DFT results

| Formula | Case | Theory | Result |
|---|---|---|---|
| [TiCl(OH)₂(H₂O)₃](aq) | octahedral, doublet | ωB97M-V/SMD//B3LYP-D4 with no outer waters | IAO partial charge of Ti 1.29 e; IAO partial charge on coordinated Cl -0.71 e; average IAO charge per water ligand 0.15 e; average IAO charge per hydroxide ligand -0.52 e; q_IAO(most positive H) 0.434 e; atomic spin population of titanium 0.98 |
| [TiF(OH)₄]2− in water | trigonal bipyramidal, doublet | ωB97M-V/SMD//B3LYP-D4 with no outer waters | IAO partial charge of Ti 1.33 e; IAO partial charge on coordinated F -0.75 e; average IAO charge per hydroxide ligand -0.65 e; q_IAO(most positive H) 0.373 e; atomic spin population of titanium 0.96 |